Calculated properties

Compound, System, Theory, Rh-F distance (bond that the reaction breaks) [Å], Rh-F Mayer bond order (bond that the reaction breaks), Zn-C distance (bond that the reaction breaks) [Å], Zn-C Mayer bond order (bond that the reaction breaks), Rh-C distance (bond that the reaction forms) [Å], Rh-C Mayer bond order (bond that the reaction forms)
product adduct in the gas-phase ligand-exchange reaction of RhF₆ with Zn(C₂H₅)₂ to give Rh(C₂H₅)F₅ and Zn(C₂H₅)F, quartet, ωB97X-D3(BJ), 4.78, 0.00, 4.83, 0.00, 2.06, 0.89